Computed values

We ran RPBE on trigonal LiPdO₆Cl (P312, no. 149) and found that its electron effective mass m* is 1.59 m₀.

When cubic CaMgPt₆O₈ (Pm-3, no. 200) (under biaxial strain of +2% in the (110) plane) is calculated with DFT-PBE, the mass per unit volume is 11.33 g cm⁻³, the mean distance to the closest neighbouring atom is 2.106 Å, the distance from calcium to the closest atom in its first coordination shell is 2.543 Å, the longest Ca–X distance (X = first-shell neighbor) is 2.727 Å and the lattice strain Δd/d0 of the (110) planes is -2.666 %.

When hexagonal LaCl3 (P63/m) (-0.8% biaxial strain in the (0001) plane) is calculated with PET-MAD-S 1.6 (machine-learned potential), the volume is 26.7 A^3/atom.

We ran PBEsol+U on hexagonal RbNiBr₃ (rubidium nickel tribromide) (P6₃/mmc, no. 194) (with the lattice vectors of RbNiCl₃) and found that its theoretical band gap is 1.99 eV.